Simulation summary

* InGaZnO₄ with an amorphous structure, In atom (bonded to 5 O; to 6 O without the defect; 2.29 Å from the defect) at an O vacancy (charge 0; the missing O was bonded to 3 In and 1 Zn; nearest metals Zn at 1.6 Å, In at 1.6 Å, In at 2.3 Å, In at 2.5 Å and Ga at 3.6 Å): DFT (r2SCAN) (remark: not checked against measurements; a learned potential made the glass; with the core hole its sign may differ) initial-state In 1s binding-energy shift (relative to its element's mean in the defect-free film) 0.39 eV, initial-state In 1s binding-energy shift (relative to the same atom without the defect) 0.42 eV